Simulation summary

formula; symmetry; theory; remark; result
Lu2Cu2In; P4/mbm, No. 127; DFT-r2SCAN; -; DOS(EF) 0.67 per eV per atom
PdPtCuSn; I-4m2; DFT-r2SCAN; -; "color coordinate L* 76; redness (a*) 4; CIELAB b* 1; chroma (C*ab) 4"
SrInGe; Pnma, No. 62; DFT-r2SCAN; -; "plasma frequency 3.07 eV; root-mean-square Fermi velocity 6.05 ×10⁵ m/s; figure of merit ρ0λ 34.9 ×10⁻¹⁶ Ω m²; ωp,min 1.90 eV; plasma frequency along the direction where it is highest 4.03 eV; ρ0λ along the best axis 23.3 ×10⁻¹⁶ Ω m²"
KLiScCl5; C2/c, No. 15; r2SCAN+rVV10; -; "Vzz(K) 2.11 ×10²¹ V/m²; asymmetry parameter η of the K EFG tensor 0.59; magnitude of CQ(K) 3.08 MHz; frequency of the uppermost K NQR line 1.62 MHz; Vzz(Li) 0.038 ×10²¹ V/m²; asymmetry parameter η of the Li EFG tensor 0.55"
ferroelectric RbH2PO4; Fdd2; r2SCAN + SOC; -; "spin splitting of the valence band 0.00 meV; spin splitting ΔCB 0.00 meV"
vacancy-ordered double perovskite K2SnBr6; Fm-3m, No. 225; r2SCAN+rVV10; -; "electron DOS mass mde 0.32 m_0; effective density of states in the conduction band at room temperature 4.5e+18 cm⁻³; energy separation between the two lowest conduction bands 3.45 eV; hole effective mass 1.4 m_0; hole DOS effective mass 5.9 m_0; 300 K effective density of valence-band states NV 3.6e+20 cm⁻³"
RbPdH; Cmcm, No. 63; DFT-r2SCAN; -; volume 24.3 Å3/atom
Li2CeSmSe4; P2/m, No. 10; DFT-HSE06; 4f levels left out; calculated band-gap energy 2.33 eV
CaZr4Ir5; P4/mmm, No. 123; DFT-r2SCAN; -; ρ × λ (worst axis) 16.2 ×10⁻¹⁶ Ω m²
CoRh5Ir4; P4/mmm, No. 123; DFT-r2SCAN; -; volume 13.7 Å3/atom
BaYF5; P-1, No. 2; DFT-r2SCAN; -; formation enthalpy -4.36 eV atom⁻¹
SrLaAgS3; Pnma, No. 62; DFT-HSE06; -; calculated band-gap energy 2.44 eV
BaPtCuSb2; P4/nmm, No. 129; DFT-r2SCAN; -; DOS(EF) 0.33 per eV per atom
MgIn2Se2S2; R-3m, No. 166; r2SCAN+rVV10; -; energy separation between the two highest valence bands 0.00 eV
Sr2Pt2Zn3; C2/m, No. 12; DFT-r2SCAN; -; ρ × λ (worst axis) 26.4 ×10⁻¹⁶ Ω m²
Sc5Ni4Cu; P4/mmm, No. 123; DFT-r2SCAN; -; "stiffness matrix element C11 165 GPa; stiffness matrix element C12 87.7 GPa; stiffness matrix element C13 86.7 GPa; stiffness matrix element C33 159 GPa; stiffness matrix element C44 49.4 GPa; stiffness matrix element C66 49.7 GPa"
CsRb2CdF6; P-1, No. 2; DFT-r2SCAN; -; volume 21.4 Å3/atom
BaAs2O6; C2/c, No. 15; DFT-r2SCAN; -; "shear modulus μ 36.4 GPa; Young's modulus E 93.0 GPa; Poisson's coefficient ν 0.28; density ρ 4.96 g/cm^3; hydrostatic bulk modulus 65.9 GPa; universal anisotropy 0.62"
Ni15AlGe4; P4/mmm, No. 123; DFT-r2SCAN; -; "saturation magnetisation μ_0M_s 0.093 T; spin polarization at the Fermi level -68 %"
C17H16AgClN2; P-1; r2SCAN+rVV10; -; "C–H nearest-neighbor distance 1.08 Å; C–N nearest-neighbor distance 1.35 Å; shortest C–C distance 1.36 Å; Ag–C nearest-neighbor distance 2.07 Å; Ag–Cl nearest-neighbor distance 2.38 Å"
C9H17Cl4N3O5Pt; P-1, No. 2; r2SCAN+rVV10; -; "E above hull 252 meV atom⁻¹; atomization energy per atom 4.27 eV atom⁻¹; density ρ 2.36 g/cm^3; ΔHf (incl. SOC) -0.444 eV atom⁻¹"
SrCaZn3; Cmcm, No. 63; DFT-r2SCAN; -; "average QTAIM charge of Sr 1.35 e; average QTAIM charge of Ca 1.31 e; average QTAIM charge of Zn -0.89 e"
Mn2Te3; P6_3/mcm, No. 193; DFT-r2SCAN; -; "unscreened intraband plasma energy 2.68 eV; smallest eigenvalue of the unscreened plasma frequency tensor 2.42 eV; lowest plasmon frequency 17.17 eV; −Re(ε)/Im(ε) at a wavelength of 633 nm 0.12; solar energy absorption of an opaque layer 47 %; luminous transmittance of a 10 nm thick film 43 %"
InGaSeS; P3m1, No. 156; r2SCAN+rVV10 shifted to the HSE06 gap; -; "long-wavelength refractive index 2.65; ε∞ 7.04; refractive index at 589 nm 2.88; long-wavelength birefringence 0.125; birefringence (λ = 589 nm) 0.131; direct absorption edge (α = 1 μm⁻¹) 1.50 eV"
Er3CuGeS7; P6_3, No. 173; r2SCAN shifted to the HSE06 gap; -; "ordinary refractive index at 589 nm 2.77; real part of the refractive index for E ∥ c at 589 nm 2.72"
C12H8Cl2N2Pb; C2/c, No. 15; r2SCAN+rVV10 shifted to the HSE06 gap; -; "RI at 589 nm (35° from the c axis) 1.72; refractive index along the b axis at 589 nm 2.03; index of refraction at 589 nm along a principal axis tilted 49° from a 2.27"
SrCaZnSi3; Fmmm, No. 69; DFT-r2SCAN; -; "reflectivity (450 nm) 45 %; reflectivity (550 nm) 30 %; reflectivity (633 nm) 28 %; reflectivity (650 nm) 28 %"
La6RuPt3; P2_1/c, No. 14; DFT-r2SCAN; -; "n(La 5d) per atom summed over filled states 2.0; mean energy of the filled lanthanum 5d states measured from the Fermi level -2.17 eV; n(La 4f) per atom summed over filled states 0.2; mean energy of the filled lanthanum 4f states measured from the Fermi level -2.23 eV; n(Ru 4d) per atom summed over filled states 7.4; mean energy of the filled ruthenium 4d states measured from the Fermi level -2.10 eV"
Cs2MgSn; Cmcm, No. 63; DFT-r2SCAN; -; energy separation between the two highest valence bands 0.13 eV
Ag2VF6; P2_1/c, No. 14; r2SCAN+U; -; total magnetic moment per atom 0.11 μ_B/atom
ZrNbSi; I4/mmm, No. 139; DFT-r2SCAN; -; bulk modulus 156 GPa
LiC5H3O4N2·H2O; P1, No. 1; r2SCAN+rVV10; -; "stiffness matrix element C11 59.0 GPa; stiffness matrix element C12 36.1 GPa; stiffness matrix element C13 23.0 GPa; stiffness matrix element C22 40.5 GPa; stiffness matrix element C23 24.3 GPa; stiffness matrix element C33 71.8 GPa"